r2SCAN meta-GGA gives orthorhombic Au₂Ca₂Zn [No. 71] a plasma frequency of 5.21 eV, a rms Fermi velocity of 7.77 ×10⁵ m/s, a resistivity times mean free path of 14.8 ×10⁻¹⁶ Ω m², a lowest plasma frequency of 4.42 eV, a highest plasma frequency of 5.60 eV and a resistivity times mean free path along best axis of 12.9 ×10⁻¹⁶ Ω m². r2SCAN meta-GGA predicts that rhombohedral GaGeMn₂Rh₄ [No. 166] has a plasma frequency of 4.20 eV, a rms Fermi velocity of 8.32 ×10⁵ m/s, a resistivity times mean free path of 23.5 ×10⁻¹⁶ Ω m², a lowest plasma frequency of 4.17 eV, a highest plasma frequency of 4.21 eV and a resistivity times mean free path along best axis of 23.2 ×10⁻¹⁶ Ω m². r2SCAN meta-GGA predicts that orthorhombic Ag₂Ba₃Zn₉ [No. 71] has a plasma frequency of 3.71 eV, a rms Fermi velocity of 4.58 ×10⁵ m/s, a resistivity times mean free path of 18.9 ×10⁻¹⁶ Ω m², a lowest plasma frequency of 2.94 eV, a highest plasma frequency of 4.23 eV and a resistivity times mean free path along best axis of 16.3 ×10⁻¹⁶ Ω m². r2SCAN meta-GGA gives cubic Be₄LiPt [No. 216] a plasma frequency of 6.08 eV, a rms Fermi velocity of 6.73 ×10⁵ m/s and a resistivity times mean free path of 9.33 ×10⁻¹⁶ Ω m². r2SCAN meta-GGA gives Y2AuZn [P4/mmm] a plasma frequency of 3.83 eV, a rms Fermi velocity of 4.73 ×10⁵ m/s, a resistivity times mean free path of 16.6 ×10⁻¹⁶ Ω m², a lowest plasma frequency of 2.83 eV, a highest plasma frequency of 4.25 eV and a resistivity times mean free path along best axis of 13.6 ×10⁻¹⁶ Ω m². r2SCAN meta-GGA predicts that BaZn2Ge2 [I4/mmm] has a plasma frequency of 6.11 eV, a rms Fermi velocity of 10.1 ×10⁵ m/s, a resistivity times mean free path of 14.2 ×10⁻¹⁶ Ω m², a lowest plasma frequency of 4.07 eV, a highest plasma frequency of 6.91 eV and a resistivity times mean free path along best axis of 11.8 ×10⁻¹⁶ Ω m². r2SCAN meta-GGA gives monoclinic Cu₂FSe [No. 12] a plasma frequency of 3.34 eV, a rms Fermi velocity of 3.99 ×10⁵ m/s, a resistivity times mean free path of 18.3 ×10⁻¹⁶ Ω m², a lowest plasma frequency of 1.42 eV, a highest plasma frequency of 4.22 eV and a resistivity times mean free path along best axis of 11.5 ×10⁻¹⁶ Ω m². r2SCAN meta-GGA predicts that tetragonal CFe₂MgMn [No. 123] has a plasma frequency of 2.05 eV, a rms Fermi velocity of 2.08 ×10⁵ m/s, a resistivity times mean free path of 26.8 ×10⁻¹⁶ Ω m², a lowest plasma frequency of 1.81 eV, a highest plasma frequency of 2.45 eV and a resistivity times mean free path along best axis of 20.1 ×10⁻¹⁶ Ω m².